According to DFT-PBE, the (1 1 0) facet of zinc-blende scandium mononitride (8.6 Å film) has an ionization potential (IP) of 3.5 eV.
According to WC, the (1 0 0) facet of Zn2MgTe3 (Imm2) (4.4 Å film) has an ionization potential (IP) of 5.6 eV.
At the PBE+D3 level, the (11-20) surface of CdZnSeTe (R3m) (8.6 Å film) shows an ionization potential (IP) of 5.5 eV.
As measured, CdSe (wurtzite, P63mc) has an ionisation energy of 6.62 eV (photothreshold). At the HSE06@PBE level, the (11-20) facet of hexagonal cadmium selenide (8.6 Å film) shows an ionization potential (IP) of 6.4 eV.
According to vdW-DF2, the (11-20) facet of Al3As2Sb (P3m1) (8.3 Å film) has an ionization potential (IP) of 5.2 eV.
According to DFT-PBE, the (11-20) facet of Cd2AsCl (P3m1) (4.5 Å film) has an ionization potential (IP) of 5.5 eV.
According to PBE+D3(BJ), a (111) film of SrF2 (about 10 Å thick) has an ionization potential (IP) of 7.7 eV.
According to HSE06@PBE, the (0 1 0) facet of AgKO2 (P2_1/c) (3.7 Å film) has an ionization potential (IP) of 5.3 eV.
At the DFT (LDA) level, a Sb-on-Ge substitution in a sheet of GeTiO3 (1 in 6) (remark: doubtful) shows an ionization potential (IP) of 3.8 eV.
Experimentally, ZnS (phase not stated) has an ionisation energy of 7.5 eV. According to RPBE+U, the (11-20) facet of 9R-zinc sulphide (R3m) (7.7 Å film) has an ionization potential (IP) of 6.4 eV.
In the lab, RbI (Fm-3m) shows an ionisation energy of 7.12 eV (photoelectric threshold). According to r2SCAN+D4, the (1 1 0) facet of CsCl-type rubidium iodide (Pm-3m) (18.5 Å film) has an ionization potential (IP) of 5.2 eV.
According to DFT-PBE, the (0 1 0) facet of GaAl2Li3O6 (C2/m) (12.8 Å film) has an ionization potential (IP) of 6.0 eV.
At the DFT-PBEsol level, the (0 0 1) facet of BiNaO2 (C2/c) (7.2 Å film) shows an ionization potential (IP) of 4.4 eV.
At the DFT-PBE level, the (11-20) facet of NbYN2S (P-6m2) (5.5 Å film) shows an ionization potential (IP) of 5.4 eV.
According to DFT-PBE, the (11-20) surface of Zn2SSe (P3m1) (3.9 Å film) has an ionization potential (IP) of 6.2 eV.
According to DFT-PBE, the (11-20) facet of MgGeN2 (magnesium germanium nitride) (P3m1) (4.9 Å film) has an ionization potential (IP) of 5.2 eV.
At the DFT-PBEsol level, the (100) surface of In2TeS (Pmn21) (8.4 Å film) shows an ionization potential (IP) of 5.4 eV.
At the DFT-PBE level, the (001) surface of Na4IrO4 (I4/m) (9.5 Å film) (remark: doubtful) shows an ionization potential (IP) of 3.6 eV.
At the PBE+D3(BJ) level, a two-dimensional (2D) nanosheet of 1T-tin(IV) selenide (P-3m1) (2 layers) shows an ionization potential (IP) of 5.9 eV.
According to DFT-PBEsol, the (0 1 0) facet of TiGeO4 (Cmmm) (6.4 Å film) has an ionization potential (IP) of 7.9 eV.
At the DFT-PBEsol level, the (1 0 0) facet of ferroelectric orthorhombic zirconium dioxide (7.9 Å film) shows an ionization potential (IP) of 7.3 eV.
In the lab, AlN (P63mc) shows an ionisation energy of 9.5 eV (air-exposed epitaxial film, unchanged after sputter and anneal, synchrotron ARUPS). At the SCAN level, the (1 1 0) facet of AlN (aluminum nitride) (Fm-3m) (8.6 Å film) shows an ionization potential (IP) of 4.7 eV.
According to DFT-PBE, the (11-20) facet of Zn2SeTe (P3m1) (6.3 Å film) has an ionization potential (IP) of 5.7 eV.
At the HSE06@PBE level, the (0 0 1) facet of lime (CaO) (4.8 Å film) shows an ionization potential (IP) of 5.2 eV.
At the RPBE level, a two-dimensional (2D) nanosheet of Sn4SSe2Te (Pm) (2 layers) (remark: doubtful) shows an ionization potential (IP) of 4.3 eV.
At the DFT-PBE level, the (11-20) surface of SiGe (P3m1) (5.9 Å film, hydrogen-capped) shows an ionization potential (IP) of 4.8 eV.
At the DFT-PBEsol level, the (1 0 0) facet of CdSrSbF (P4/nmm) (8.9 Å film) shows an ionization potential (IP) of 3.1 eV.
When GaN (P63mc) is measured, the ionisation energy is 7.5 eV (p-type; sum of electron affinity and band gap). At the r2SCAN+D3(BJ) level, the (0 0 1) facet of rock-salt gallium(III) nitride (Fm-3m) (12.8 Å film) shows an ionization potential (IP) of 4.9 eV.
At the DFT (LDA) level, the (11-20) surface of GaAlP2 (P3m1) (3.8 Å film) shows an ionization potential (IP) of 6.0 eV.
When ZnSe (F-43m) is measured, the ionisation energy is 6.76 eV. According to DFT-PBEsol, the (11-20) facet of 2H-zinc(II) selenide (6.0 Å film) has an ionization potential (IP) of 5.9 eV.
At the DFT-r2SCAN level, the (0 0 1) facet of β-gallium(III) oxide (22.6 Å film) shows an ionization potential (IP) of 7.1 eV.
According to vdW-DF-cx, a two-dimensional (2D) nanosheet of BP (boron phosphide) (P6_3/mmc) (1 layer) has an ionization potential (IP) of 5.2 eV.